With r2SCAN+U, we obtain for NbNiLiO4 (110) (space group P4322) an ionisation energy of 6.21 eV.
With r2SCAN, we obtain for the (110) surface of chalcopyrite MgSnAs2 (space group I-42d) an ionisation energy of 5.43 eV.
With r2SCAN+rVV10, we obtain for the (0001) surface of DyHCl2 (space group P63/mmc) (remark: 4f levels left out) an ionisation energy of 7.57 eV.
With r2SCAN, we obtain for ZnSrB2O5 (001) (space group C2) an ionisation energy of 4.61 eV.
Calculations on CdBeGe2As4 (102) (space group I-42m) with r2SCAN+rVV10 yield an ionisation energy of 5.17 eV.
With r2SCAN, we obtain for La3PbO6 (21-1) (space group C2/c) an ionisation energy of 4.82 eV.
With r2SCAN, we obtain for Ce7La4O20 (1-20) (space group P-1) an ionisation energy of 5.98 eV.
With r2SCAN, we obtain for the (010) surface of ZnSiAsP (space group Cc) an ionisation energy of 5.58 eV.